DFT results

We ran HSE06 hybrid DFT on F<sub>i</sub>–Sc<sub>Si</sub> in 4H-SiC (P6<sub>3</sub>mc) (4H polytype, charge -1, spin 1/2, on the quasi-cubic site of Si, about C1 symmetry, nucleus: C with 3 Si at 1.81 to 1.92 Å and 1 Sc at 2.26 Å, with the most spin) (remark: this charge is never the stable one) and found that its principal ¹³C hyperfine value (smallest in size) is 3.59 MHz, its principal ¹³C hyperfine value (middle in size) is 3.83 MHz, its principal ¹³C hyperfine value (largest in size) is 174 MHz and its core-polarization part of the isotropic ¹³C hyperfine coupling is -65.2 MHz.
When V<sub>C</sub>–Be<sub>C</sub> in cubic diamond (C) (charge -2, spin 1, about C3v symmetry, nucleus: C with 4 C at 1.51 to 1.55 Å, 1.51 Å from the atom with the most spin, mean of 6 alike) is calculated with HSE06 hybrid DFT, the principal ¹³C hyperfine value (smallest in size) is -4.43 MHz, the principal ¹³C hyperfine value (middle in size) is -7.35 MHz, the principal ¹³C hyperfine value (largest in size) is -7.71 MHz and the core-polarization part of the isotropic ¹³C hyperfine coupling is 0.44 MHz.